According to PBEsol, PdSe₅ (P2/m, No. 10) has a density of states N(E) averaged over approximately EF ± 0.4 eV of 0.338 states/eV per atom, a GH of 24.99 GPa, an E_Hill of 64.94 GPa, a max. Γ phonon freq. (computed cell) of 227.8 cm^-1, a Hill-averaged Poisson ratio of 0.299 and a polycrystalline longitudinal sound velocity of 3.624 km/s.

According to r²SCAN+D3(BJ)+SOC, TiRe₃S₆Te₂ (P3m1, No. 156) has a density of states N(E) averaged over approximately EF ± 0.4 eV of 0.610 states/eV per atom, a maximum atom-resolved spin moment of 0.476 Bohr magnetons and a maximum absolute local orbital moment of 0.133 Bohr magnetons.

At the BLYP level, SrMg6Ga2 (P4/mmm) shows a density of states N(E) averaged over approximately EF ± 0.4 eV of 0.407 states/eV per atom.

At the HSE06 level, YZrIr2Al (F222) shows a density of states N(E) averaged over approximately EF ± 0.4 eV of 0.534 states/eV per atom.

At the r2SCAN level, NbPd₂Pt (I4/mmm, No. 139) shows a density of states N(E) averaged over approximately EF ± 0.4 eV of 0.485 states/eV per atom, a max. Γ phonon freq. (computed cell) of 218.5 cm^-1 and a mixing energy relative to NbPd₃ and NbPt₃ in the I4/mmm structure of -15.32 meV/atom.

According to SCAN, D019 Ti₃In has a density of states N(E) averaged over approximately EF ± 0.4 eV of 1.178 states/eV per atom.

According to PBEsol, Nb₅RuCN₅ (P3m1, No. 156) has a density of states N(E) averaged over approximately EF ± 0.4 eV of 0.524 states/eV per atom.

At the LDA (VWN) level, Ti₃V₃C₂N₄ (P3m1, No. 156) shows a density of states N(E) averaged over approximately EF ± 0.4 eV of 0.485 states/eV per atom.

At the HSE06 level, In2B6N5P3 (P3m1) shows a density of states N(E) averaged over approximately EF ± 0.4 eV of 0.035 states/eV per atom.

At the r2SCAN level, La₆AsP₃Se₂ (C2, No. 5) shows a density of states N(E) averaged over approximately EF ± 0.4 eV of 0.334 states/eV per atom, a max. Γ phonon freq. (computed cell) of 257.2 cm^-1 and a mixing energy relative to La₃As₂Se and La₃P₂Se in the Immm structure of 0.981 meV/atom.

At the PBEsol level, In₃AlP₂Sb₂ (Pm, No. 6) shows a density of states N(E) averaged over approximately EF ± 0.4 eV of 0.030 states/eV per atom, a GH of 27.46 GPa, an E_Hill of 70.73 GPa, a Hill-averaged Poisson ratio of 0.288, an empirical-model Hv of 4.146 GPa and a polycrystalline longitudinal sound velocity of 4.291 km/s.

According to HSE12s, Y₂HfZrSb₂ (Immm, No. 71) has a density of states N(E) averaged over approximately EF ± 0.4 eV of 0.804 states/eV per atom and a mixing energy relative to YZrSb and YHfSb in the I4/mmm structure of -2.668 meV/atom.